Computed values

r2SCAN+rVV10 gives ordered Hg$_{0.75}$Zn$_{0.25}$S in P-43m (300 K) a lattice contribution to the thermal conductivity of 0.57 W/m-K, a κ$_{L}$ (isotopically pure) of 0.57 W/m-K, a lattice thermal conductivity κ$_{L}$ for 100 nm grains of 0.51 W/m-K, a thermal diffusivity of the lattice of 0.35 mm²/s, a constant-volume heat capacity of 1.62 MJ/(m³ K) and a heat-capacity-weighted anharmonic linewidth-to-frequency ratio in percent of 6.9.